the HgI2/ZrSe3 vdW heterojunction was studied in r2SCAN+rVV10, where its binding energy equals 10.9 meV/Å², its spacing equals 3.62 Å and its interface dipole equals -0.0121 eV. the SnO/MoSeTe vdW heterojunction was studied in r2SCAN+rVV10, where its binding energy equals 12.9 meV/Å², its spacing equals 4.01 Å and its interface dipole equals 0.0131 eV. the CdBr2/BiBrTe vdW heterojunction was studied in r2SCAN+rVV10, where its binding energy equals 10.0 meV/Å², its spacing equals 3.66 Å and its interface dipole equals -0.0374 eV. Within r2SCAN+rVV10, the BiITe/Cu2WS4 vdW heterojunction is found to have a binding energy of 11.6 meV/Å², a spacing of 3.45 Å and an interface dipole of -0.0563 eV. the BiOCl/GeI2 vdW heterojunction was studied in r2SCAN+rVV10, where its binding energy equals 10.3 meV/Å², its spacing equals 3.48 Å and its interface dipole equals -0.0199 eV. the BiITe/InSe vdW heterojunction was studied in r2SCAN+rVV10, where its binding energy equals 11.5 meV/Å², its spacing equals 3.58 Å and its interface dipole equals -0.0333 eV. the PdSe2/MoTeS vdW heterojunction was studied in r2SCAN+rVV10, where its binding energy equals 16.3 meV/Å², its spacing equals 3.21 Å and its interface dipole equals -0.101 eV. Within r2SCAN+rVV10, the BiOCl/PtO2 vdW heterojunction is found to have a binding energy of 13.5 meV/Å², a spacing of 2.96 Å and an interface dipole of -0.0302 eV. the InOCl/InSe vdW heterojunction was studied in r2SCAN+rVV10, where its binding energy equals 9.21 meV/Å², its spacing equals 3.38 Å and its interface dipole equals -0.0172 eV. Within r2SCAN+rVV10, the PtSTe/MoSeS vdW heterojunction is found to have a binding energy of 16.4 meV/Å², a spacing of 3.56 Å and an interface dipole of -0.201 eV. Within r2SCAN+rVV10, the PtSTe/ZrNBr vdW heterojunction (remark: unreliable, as it has next to no gap) is found to have a binding energy of 13.5 meV/Å², a spacing of 3.73 Å and an interface dipole of 0.0692 eV. the WTe2/WS2 vdW heterojunction was studied in r2SCAN+rVV10, where its binding energy equals 17.6 meV/Å², its spacing equals 3.67 Å and its interface dipole equals -0.0687 eV.